Task: estimate the r2SCAN+U shifted to the HSE06 gap result for K3CrW2O9 [P-3m1].
Answer: direct absorption onset at α = 1 μm⁻¹ 3.81 eV, calculated onset energy in excess of the band gap Eg 0.60 eV, direct absorption onset at α = 10 μm⁻¹ 3.90 eV, direct absorption coefficient at 589 nm 0.00 per μm and limiting efficiency of a 0.5-micrometre-thick solar cell based on the direct absorption spectrum 0.4 %

Q: What does r²SCAN give for Y₃WO₆(BO₃) [P6₃, no. 173]?
A: The yttrium 4d occupation number per atom is 1.1, the DOS-weighted average of E − E_VBM over occupied Y 4d states is -2.61 eV, the tungsten 5d occupation number per atom is 3.0, the DOS-weighted average of E − E_VBM over occupied W 5d states is -4.07 eV, the boron 2p occupation number per atom is 1.0 and the DOS-weighted average of E − E_VBM over occupied B 2p states is -4.28 eV.

Task: estimate the HSE result for PdPt₇Bi₂P₂ [I4/mmm, no. 139].
Answer: calculated E_gap 0.00 eV

Task: estimate the r²SCAN result for the 119Sn nuclear gamma resonance (NGR) spectrum of Y₆RuSn₂ [P6̄2m, no. 189].
Answer: Sn Mössbauer isomer shift with respect to CaSnO₃ or SnO₂ 1.76 mm/s, QS(Sn) -0.06 mm/s, EFG Vzz (Sn) 0.76 ×10²¹ V/m² and Sn quadrupolar asymmetry parameter ηQ 0.00

Task: estimate the r²SCAN result for Zr₃Fe₂Zn₃ [P6̄2m, no. 189].
Answer: 11 component of the elastic stiffness tensor in Voigt notation 168 GPa, 12 component of the elastic stiffness tensor in Voigt notation 63.9 GPa, 13 component of the elastic stiffness tensor in Voigt notation 88.5 GPa, 33 component of the elastic stiffness tensor in Voigt notation 141 GPa and 44 component of the elastic stiffness tensor in Voigt notation 63.7 GPa

Q: What does r²SCAN give for Ti₂Ni₂In [P4/mbm, no. 127]?
A: The L* is 80, the colour parameter a* is 1, the b* coordinate in CIELAB colour space is 1 and the C* value in CIELAB color space is 1.

Task: estimate the r²SCAN result for HfTa2Mn9 [R-3m].
Answer: maximum local spin magnetic moment μ_spin within a sphere 3.15 Bohr magnetons

Task: estimate the r²SCAN result for ZrIrCuSn [F4̄3m, no. 216].
Answer: average Bader volume of Zr 13.2 Å^3, average Bader volume of Ir 23.0 Å^3, average Bader volume of Cu 13.5 Å^3 and average Bader volume of Sn 18.0 Å^3

Q: What does r2SCAN+rVV10 give for C2H8AsNO3 [P21]?
A: The CBM effective mass is 2.50 m_e.

Q: What does r²SCAN give for Sr₃Cu₂Ga₉ [Immm, no. 71]?
A: The V/N is 19.8 A^3/atom.

Task: estimate the HSE result for C₁₃H₉BrN₂ [P1̄, no. 2].
Answer: calculated E_gap 2.31 eV

Q: What does r2SCAN+rVV10 give for SrIr [P63/mmc]?
A: The distance between nearest iridium atoms is 2.49 Å and the minimum strontium–iridium bond distance d_min is 3.21 Å.

Q: What does r²SCAN give for KAl(CO3)2 [R-3]?
A: The ΔEf is -2.09 eV per atom.

Q: What does r²SCAN give for ZnPtF₅ [C2/c, no. 15]?
A: The minimum zinc–fluorine bond distance d_min is 1.95 Å and the minimum platinum–fluorine bond distance d_min is 1.97 Å.

Q: What does r²SCAN give for Sr₄CaNb₃O₁₂ [Im3̄m, no. 229]?
A: The EFG Vzz (Sr) is -0.12 ×10²¹ V/m², the Sr quadrupolar asymmetry parameter ηQ is 0.00, the magnitude of the Sr quadrupole coupling constant is 0.857 MHz, the highest pure quadrupole resonance frequency of strontium is 0.143 MHz, the EFG Vzz (Ca) is 0.00 ×10²¹ V/m² and the EFG Vzz (Nb) is -20.6 ×10²¹ V/m².

Q: What does r²SCAN give for Y₁₂Co₅In [Immm, no. 71]?
A: The indium 5p occupation number per atom is 2.7 and the DOS-weighted average of E − EF over occupied In 5p states is -1.45 eV.